First-principles data

Calculations on the reaction C7H5O2* + H* → PhCOOH at a full inhibitor layer of benzoic acid (bound by PhCOOH + OH* → C7H5O2* + H2O; 3.4 per nm²) on amorphous SiO2 surface bearing 4.1 OH groups per nm² (1.45 nm² supercell) with transition-state theory on HSE06-D3(BJ)//r2SCAN+rVV10 (remark: r2SCAN+rVV10 missed its lab check on layers' densities and losses; one patch of a glass that a learned potential made; the slab has a lower form; with estimated vibrations) yield a Arrhenius activation energy of desorption of the gaseous product (250 °C) of 0.78 eV and a log10 of the rate constant of desorption of the gaseous product in s⁻¹ (250 °C) of 9.8. Calculations on the reaction MoOCl4* + H2 → MoHCl4(OH)* on amorphous MoO3 with 4.1 OH per nm² (a model of molybdenum's native oxide), carrying the product of O-H* + MoCl5 → O-MoCl4* + HCl (with that O pulled off the surface) (1.46 nm² supercell) with HSE06-D3(BJ)//r2SCAN+rVV10 (remark: not checked against measurements; one patch of a glass that a learned potential made; the precursor's own reaction is doubtful) yield a reaction energy (from the separated reactants to the adsorbed products) of 0.80 eV. Calculations on the reaction Ge-H* + B2H6 → Ge-B2H5* + H2 on (2×1)-reconstructed Si0.5Ge0.5(100) with each dimer atom capped by one H (1.22 nm² supercell, gas pressure 10 Pa) with transition-state theory on optB88-vdW//r2SCAN+rVV10 (remark: not checked against measurements; one random arrangement of the alloy; other bonds change too) yield a log10 of the rate constant of desorption of the gaseous product in s⁻¹ (250 °C) of 12.0. With transition-state theory on HSE06-D3(BJ)//r2SCAN+rVV10, we obtain for the reaction [C6H6N]H* + Ru(EtCp)2 → [C6H6N]Ru(EtCp)* + EtCpH (Ru(EtCp)2 = bis(ethylcyclopentadienyl)ruthenium) at a full inhibitor layer of aniline (bound by aniline → aniline*; 0.9 per nm²) on a-Al2O3 with 7.2 F/nm² (1.11 nm² supercell, gas pressure 10 Pa) (remark: not checked against measurements; one patch of a glass that a learned potential made; the separated products may be too high; the slab has a lower form; with estimated vibrations) a Arrhenius activation energy of desorption of the gaseous product (250 °C) of 0.90 eV and a log10 of the rate constant of desorption of the gaseous product in s⁻¹ (250 °C) of 9.4. With r2SCAN+rVV10, we obtain for the reaction Ru(EtCp)(NC4H4) → C11H12NRu* + H* (by C-H scission, on the surface's metal atoms; Ru(EtCp)(NC4H4) = (ethylcyclopentadienyl)(pyrrolyl)ruthenium) at a full inhibitor layer of bis(dimethylamino)dimethylsilane (bound by SiMe2(NMe2)2 → SiC4H12N* + C2H6N*; 1.1 per nm²) on pristine (100) surface of TiN (1.78 nm² supercell) (remark: an unconfirmed saddle) a Bader charge of the reacting Ti atom at the transition state of 1.87 e, a Bader charge of the reacting C atom at the transition state of 0.14 e and a Bader charge of the reacting H atom at the transition state of -0.28 e. Calculations on the reaction Ru(EtCp)2 → C14H17Ru* + H* (by C-H scission; Ru(EtCp)2 = bis(ethylcyclopentadienyl)ruthenium) on clean (110) facet of Cu (1.08 nm² supercell) with r2SCAN+rVV10 (remark: this method missed its lab check on barriers; crowded by its periodic images) yield an activation barrier (from the adsorbed state) of 0.88 eV. Calculations on the reaction Si2Cl6 → Si(SiCl3)Cl2* + Cl* at a full inhibitor layer of aniline (bound by aniline → C6H6N* + ½ H2; 2.7 per nm²), less one molecule per cell, on clean (110) facet of W (1.48 nm² supercell) with optB88-vdW//r2SCAN+rVV10 (remark: not checked against measurements; other bonds change too) yield a transition-state energy (relative to the separated reactants) of -2.94 eV, a shift of the transition-state energy by the inhibitor (inhibited less uninhibited surface, each at its best site) of -2.37 eV and a reaction energy (from the separated reactants to the adsorbed products) of -2.99 eV. With rev-vdW-DF2//r2SCAN+rVV10, we obtain for H2 adsorbed on hydroxylated monoclinic ZrO2(-111), with 4.5 bridging OH per nm², carrying the product of Mo(C6H6)2 → Mo(C6H6)* + C6H6 (1.33 nm² supercell) (remark: not checked against measurements; the precursor's own reaction is doubtful) a molecular adsorption energy (negative if bound) of -0.10 eV. Calculations on the reaction O-H* + MoO2Cl2 → O-MoO2Cl* + HCl at a full inhibitor layer of aniline (bound by aniline + OH* → C6H6N* + H2O; 3.6 per nm²) on wurtzite-type CoO(0001) surface with a bridging OH coverage of 5.7 nm⁻² (model of the native oxide of Co) (1.40 nm² supercell) with optB88-vdW//r2SCAN+rVV10 (remark: not checked against measurements; this method nearly closes the oxide's gap) yield a transition-state energy (relative to the separated reactants) of -1.35 eV, an activation barrier (from the adsorbed state) of 0.74 eV, a shift of the transition-state energy by the inhibitor (inhibited less uninhibited surface, each at its best site) of 0.08 eV, a reaction energy (from the separated reactants to the adsorbed products) of -1.84 eV and a reaction energy (from the separated reactants to the separated products) of -1.33 eV. With transition-state theory on HSE06-D3(BJ)//r2SCAN+rVV10, we obtain for the reaction PH2(tBu) → PH(tBu)* + H* (PH2(tBu) = (tert-butyl)phosphine) on dimerized Ge(100)-(2×1) surface saturated with one H atom per dimer atom (1.28 nm² supercell, gas pressure 10 Pa) (remark: r2SCAN+rVV10 missed its lab check on sticking probabilities) a Arrhenius activation energy of the reaction from the adsorbed state (250 °C) of 1.07 eV, a log10 of the rate constant of the reaction from the adsorbed state in s⁻¹ (250 °C) of 1.6, a log10 of the reverse rate constant in s⁻¹ (250 °C) of 2.3 and a log10 of the forward rate per site in s⁻¹, ignoring the reverse reaction (250 °C) of -6.7. Calculations on methoxo(methyl)bis(methylcyclopentadienyl)hafnium adsorbed on clean a-HfO2 surface (1.19 nm² supercell) with transition-state theory on r2SCAN+rVV10 (remark: crowded by its periodic images; one patch of a glass that a learned potential made; the adsorbed molecule has a nearly broken bond) yield a Arrhenius activation energy of molecular desorption (250 °C) of 2.77 eV, a log10 of the prefactor of molecular desorption in s⁻¹ (250 °C) of 20.4, a log10 of the rate constant of molecular desorption in s⁻¹ (150 °C) of -12.6, a log10 of the rate constant of molecular desorption in s⁻¹ (250 °C) of -6.3, a log10 of the rate constant of molecular desorption in s⁻¹ (350 °C) of -2.0 and a log10 of the rate constant of molecular desorption in s⁻¹ (450 °C) of 1.0. With r2SCAN+rVV10, we obtain for the reaction MoOCl3* + H2 → MoHCl3(OH)* on amorphous WO3 slab with 4.1 OH per nm², standing in for the native oxide on W, on which O-H* + MoOCl4 → O-MoOCl3* + HCl has taken place (1.46 nm² supercell) (remark: not checked against measurements; one patch of a glass that a learned potential made; the precursor's own reaction is doubtful) a transition-state energy (relative to the separated reactants) of 1.99 eV and a reaction energy (from the separated reactants to the adsorbed products) of 0.57 eV. With rev-vdW-DF2//r2SCAN+rVV10, we obtain for the reaction C2H5O* + H2O → EtOH + OH* at a full inhibitor layer of ethanol (bound by EtOH + OH* → C2H5O* + H2O; 5.6 per nm²) on Cu2O(100) with 5.6 bridging OH per nm² (a model of copper's native oxide) (1.43 nm² cell) (remark: r2SCAN+rVV10 missed its lab check on layers' densities and losses; the gaseous product is hardly bound there) a reaction energy (from the separated reactants to the adsorbed products) of 0.38 eV. With rev-vdW-DF2//r2SCAN+rVV10, we obtain for the reaction [C8H17S]* + HfCl4 → Cl* + [C8H17S]HfCl3 at a full inhibitor layer of 1-octanethiol (bound by OctSH → C8H17S* + ½ H2; 5.7 per nm²), less one molecule per cell, on clean (0001) facet of Ru (1.57 nm² supercell) (remark: not checked against measurements; from a constrained structure, not a true saddle; the products lie above the transition state; the reference layer relaxed to a lower form; the top may be a constrained point on the way into the layer) a transition-state energy (relative to the separated reactants) of 0.80 eV. With optB88-vdW//r2SCAN+rVV10, we obtain for the reaction RuCp2 → Ru(C5H5)* + C5H5* (opening one of the surface's Si-Si bonds; RuCp2 = bis(cyclopentadienyl)ruthenium) on Si(110) covered by a monolayer of hydrogen (one atom bound to each uppermost Si) (1.25 nm² supercell) (remark: r2SCAN+rVV10 missed its lab check on barriers; from a constrained structure, not a true saddle) an activation barrier (from the adsorbed state) of 3.24 eV and a transition-state energy (relative to the separated reactants) of 2.69 eV. With transition-state theory on HSE06-D3(BJ)//r2SCAN+rVV10 (no better than guessing on published processes), we obtain for the initial uptake of tricarbonyl(2,3-dimethylbutadiene)ruthenium with no inhibitor on Si(100)-(2×1), with one NH2 and one H on each dimer, and every NH2 on the same side of the row versus methylated amorphous SiO2 (a model of SiOCH), with 2.8 Si-CH3 and 1.4 OH per nm² (10 Pa precursor partial pressure) (remark: r2SCAN+rVV10 missed its lab check on sticking probabilities; first steps on ideal surfaces, not a film's selectivity; one patch of a glass that a learned potential made; the limits are for a further step that takes 1 s or no time; the slab may have a lower form; this approach missed its lab check on selectivity; uptake on SiOCH may be too low) a lower limit of log10 of the uptake rate on nitrided Si over that on SiOCH (250 °C) of -3.4, a lower limit of log10 of the uptake rate on nitrided Si over that on SiOCH (350 °C) of -2.5, a upper limit of log10 of the uptake rate on nitrided Si over that on SiOCH (250 °C) of -1.2 and a upper limit of log10 of the uptake rate on nitrided Si over that on SiOCH (350 °C) of 0.4. With transition-state theory on r2SCAN+rVV10, we obtain for the reaction Ru(tmm)(CO)3 → Ru(tmm)(CO)2* + CO* (Ru(tmm)(CO)3 = tricarbonyl(trimethylenemethane)ruthenium) on pristine (110) surface of NiAl (0.92 nm² supercell, gas pressure 10 Pa) (remark: this method missed its lab check on sticking probabilities; a higher saddle may lie on the way; a lower path may exist; the adsorbed molecule has a nearly broken bond; the product can fall back, so it assumes a further step that takes 1 s; with estimated vibrations) a log10 of the net rate per site in s⁻¹, ignoring competing reactions (150 °C) of 3.0, a log10 of the net rate per site in s⁻¹, ignoring competing reactions (250 °C) of 4.1, a log10 of the net rate per site in s⁻¹, ignoring competing reactions (350 °C) of 3.6 and a log10 of the net rate per site in s⁻¹, ignoring competing reactions (450 °C) of 1.5. Calculations on H2 adsorbed on disordered RuO2 layer on Ru(0001), with 3.8 OH per nm² (a model of ruthenium's native oxide), carrying the product of O-H* + Ru(tmm)(CO)3 → O-Ru(CO)3(tmm·H)* (1.57 nm² cell) with optB88-vdW//r2SCAN+rVV10 (remark: not checked against measurements; its electronic state is in doubt; one patch of a glass that a learned potential made; the reference surface relaxed to a lower form) yield a molecular adsorption energy (negative if bound) of -0.12 eV. With r2SCAN+rVV10, we obtain for the reaction O-[C3H9Si]* + Hf(NMe2)4 → O-Hf(NMe2)3* + [C3H9Si]NMe2 (Hf(NMe2)4 = tetrakis(dimethylamido)hafnium) at a full inhibitor layer of (dimethylamino)trimethylsilane (bound by SiMe3(NMe2) + H* → SiC3H9* + C2H7N; 2.3 per nm²) on hydroxylated rutile SnO2(110), with 4.7 terminal OH and 4.7 bridging OH per nm² (1.29 nm² cell) (remark: not checked against measurements; a higher saddle may lie on the way; an unconfirmed saddle; may be too low, as electrons probably enter the slab's coarsely sampled conduction band; other bonds change too; sensitive to the slab's thickness; the true top may be higher) a transition-state energy (relative to the separated reactants) of 1.13 eV and an activation barrier (from the adsorbed state) of 1.72 eV. With optB88-vdW//r2SCAN+rVV10, we obtain for the reaction C9H22NO3Si* → C9H20O3Si + NH2* at a full inhibitor layer of (3-aminopropyl)triethoxysilane (bound by APTES → SiC9H22NO3* + H*; 1.7 per nm²) on non-crystalline Si3N4 with 4.3 surface NH2 and 4.3 surface NH per square nanometer (1.16 nm² supercell) (remark: r2SCAN+rVV10 missed its lab check on layers' densities and losses; its edge-sharing tetrahedra may be unusually reactive; one patch of a glass that a learned potential made; the slab has a lower form) an activation barrier of 2.82 eV, a reaction energy (to the adsorbed products) of 0.47 eV, a reaction energy (to the separated products) of 2.02 eV and a desorption energy of the gaseous product of 1.55 eV. With transition-state theory on r2SCAN+rVV10, we obtain for tris(tert-butoxy)(hydroxy)silane adsorbed on a full inhibitor layer of (dimethylamino)trimethylsilane (bound by SiMe3(NMe2) → SiC5H14N* + ½ H2; 2.0 per nm²), less one molecule per cell, on clean (110) facet of Mo (1.54 nm² supercell) (remark: not checked against measurements; with estimated vibrations) a Arrhenius activation energy of molecular desorption (250 °C) of 1.35 eV, a log10 of the prefactor of molecular desorption in s⁻¹ (250 °C) of 20.6, a log10 of the rate constant of molecular desorption in s⁻¹ (150 °C) of 4.4, a log10 of the rate constant of molecular desorption in s⁻¹ (250 °C) of 7.5 and a log10 of the rate constant of molecular desorption in s⁻¹ (350 °C) of 9.6. With optB88-vdW//r2SCAN+rVV10, we obtain for tetraisopropoxohafnium adsorbed on bare c-TaN(100) (distorted) (1.54 nm² supercell) (remark: not checked against measurements; a structure isn't fully relaxed; its electronic state is in doubt; the ideal slab's distortion is peculiar to this cell) a molecular adsorption energy (negative if bound) of -4.50 eV. With transition-state theory on HSE06-D3(BJ)//r2SCAN+rVV10, we obtain for the reaction O-H* + Ru(EtCp)(dmpd) → O-Ru(EtCp)* + Hdmpd (Ru(EtCp)(dmpd) = (2,4-dimethylpentadienyl)(ethylcyclopentadienyl)ruthenium) on amorphous TiO2 with 4.1 OH per nm² (1.46 nm² cell, gas at 10 Pa) (remark: r2SCAN+rVV10 missed its lab check on sticking probabilities; a lower path may exist; an upper limit; one patch of a glass that a learned potential made) a log10 of the net rate per site in s⁻¹, ignoring competing reactions (150 °C) of -2.9, a log10 of the net rate per site in s⁻¹, ignoring competing reactions (250 °C) of 1.2, a log10 of the net rate per site in s⁻¹, ignoring competing reactions (350 °C) of 2.6 and a log10 of the net rate per site in s⁻¹, ignoring competing reactions (450 °C) of 2.2. Calculations on RuO4 adsorbed on H-terminated 4H-SiC(0001) (one H per surface Si atom) (0.98 nm² supercell) with transition-state theory on r2SCAN+rVV10 (remark: not checked against measurements; on the hexagonally stacked one of this polytype's two terraces) yield a log10 of the rate constant of molecular desorption in s⁻¹ (150 °C) of 12.8.